DFT results

With DFT-PBEsol, we obtain for a neutral vacancy on the Mg sublattice in magnesium nickel oxide Mg2NiO3 (P-3m1) (54-atom cell, from the pure elements) a defect formation energy of 4.9 eV.